Ni2Co3RuSi4 (P2/m)
functional: r2SCAN meta-GGA
calculated VBM–CBM gap: 0.00 eV